## CdCoC2O6 (R-3)
PBEsol+DMFT results
long-time d-shell moment in the paramagnet (maximum over sites): 2.878 μB
max. instantaneous d moment: 2.899 μB

## L21 TiCu2In
PBEsol+DMFT results
long-time d-shell moment in the paramagnet (maximum over sites): 0.209 μB
max. instantaneous d moment: 1.691 μB

## TiFe4In (F-43m, no. 216), W substituting for Ti, 1 in 4
PBEsol+DMFT results
long-time d-shell moment in the paramagnet (maximum over sites): 1.325 μB
max. instantaneous d moment: 2.160 μB

## Zr2CrIr2CuAl2 (P-4m2, no. 115), neutral vacancy on the Ir sublattice (site 2 of 2), 32-atom cell
PBEsol+DMFT results
long-time d-shell moment in the paramagnet (maximum over sites): 3.415 μB
max. instantaneous d moment: 3.670 μB